Compound, Symmetry, Functional, Result
Ni₂Po₂Cl, #166, r²SCAN, electrical resistivity of a square nanowire 8 nm wide at 300 K (r2SCAN) 29.3 μΩ-cm
Pt₂CuZn, #225, r²SCAN, electrical resistivity of a square nanowire 8 nm wide at 300 K (r2SCAN) 29.3 μΩ-cm
PdTl, P6/mmm, r²SCAN, electrical resistivity of a square nanowire 8 nm wide at 300 K (r2SCAN) 15.4 μΩ-cm
LiHfSiAs, P4/nmm, r²SCAN, electrical resistivity of a square nanowire 8 nm wide at 300 K (r2SCAN) 37.1 μΩ-cm
L12 LaSn₃, -, r²SCAN, electrical resistivity of a square nanowire 8 nm wide at 300 K (r2SCAN) 39.3 μΩ-cm
rock-salt YSe, -, r²SCAN, electrical resistivity of a square nanowire 8 nm wide at 300 K (r2SCAN) 47.5 μΩ-cm; phonon-limited resistivity–density product at 300 K 225.6 μΩ cm g/cm³
LiMg2Ag, P4/mmm, r²SCAN, electrical resistivity of a square nanowire 8 nm wide at 300 K (r2SCAN) 14.8 μΩ-cm
Ni₃TlIn₂, #191, r²SCAN, electrical resistivity of a square nanowire 8 nm wide at 300 K (r2SCAN) 9.0 μΩ-cm
SrMg₄Ga, #63, r²SCAN, electrical resistivity of a square nanowire 8 nm wide at 300 K (r2SCAN) 22.0 μΩ-cm
CaIrH₃, #221, r²SCAN, electrical resistivity of a square nanowire 8 nm wide at 300 K (r2SCAN) 4.2 μΩ-cm
MgNiAs, #216, r²SCAN, electrical resistivity of a square nanowire 8 nm wide at 300 K (r2SCAN) 26.8 μΩ-cm
ThTc₂Si₂, #139, r²SCAN, electrical resistivity of a square nanowire 8 nm wide at 300 K (r2SCAN) 41.9 μΩ-cm